Computed values

| Formula | Symmetry | Method | Remark | ΔH_f [eV atom⁻¹] |
|---|---|---|---|---|
| Pt₅NiZn₄ intermetallic | P4/mmm | BEEF-vdW | - | -0.42 |
| PdCr2Te4 | C2/m | PBEsol | not the ground state | -0.20 |